Within rev-vdW-DF2, Ru₃InSiGe (I4/mmm) (remark: doubtful: it includes the strain energy of another functional's geometry) is found to have a formation enthalpy of -0.17 eV/atom.
In₂GaAsSb₂ (P-4m2) was studied in PET-MAD-S 1.6 (machine-learned potential), where its bulk modulus B_0 equals 48 GPa.
Within PET-OMat-S (machine-learned potential), ZrTiNbN₃ (P312) is found to have a cell volume per atom of 11.3 Å³/atom.
Within PET-OMat-S (machine-learned potential), Ba₃Bi₂ (R-3) is found to have a bulk modulus B_0 of 22 GPa.
Li₄CuNI₂ (Immm) was studied in PBEsol, where its electron effective mass m* equals 0.40 m0.
Mg₂AgAlSe₄ (I-42m) was studied in HISS, where its θ_D from elastic constants equals 245.3 K.
GePbN2O (Cm) was studied in PBEsol, where its electron effective mass m* equals 0.30 m0.
Within r2SCANh, Mg2Hg2Te3Se (Cm) is found to have a theoretical band gap of 1.39 eV.
PdHgF₆ (R-3) (on the lattice of NiHgF6) was studied in B3LYP+SOC, where its theoretical band gap equals 3.96 eV.
Within SevenNet-0 (machine-learned potential), IrPt₂Cu (Pmmm) (remark: doubtful: it relaxed to a cell whose proportions differ from the given one's by over 8%; without LO-TO splitting) is found to have a highest optical phonon frequency at Γ of 174 cm⁻¹.
ScW₂Si₂ (P4/mbm) was studied in r2SCAN, where its formation enthalpy equals -0.28 eV/atom.
CoIn (Pm-3m) was studied in r2SCAN (remark: without LO-TO splitting), where its highest optical phonon frequency at Γ equals 201 cm⁻¹.